DFT results

DFT-r2SCAN gives trigonal Pb₅SnS₃Te₃ (P3m1, #156) a hole effective mass (harmonic mean over directions) of 0.174 m0.

rev-vdW-DF2 gives trigonal Zr₂SnS₆ (P3̄m1, #164) a hole effective mass (harmonic mean over directions) of 0.738 m0.

DFT (LDA) gives cubic SrSiCl₆ (Fm3̄m, #225) (in the unit cell of BaSiCl₆) (remark: doubtful) a hole effective mass (harmonic mean over directions) of 2.243 m0.

DFT-r2SCAN predicts that monoclinic C₅RuSe₅ (C2/c, #15) has a hole effective mass (harmonic mean over directions) of 1.064 m0.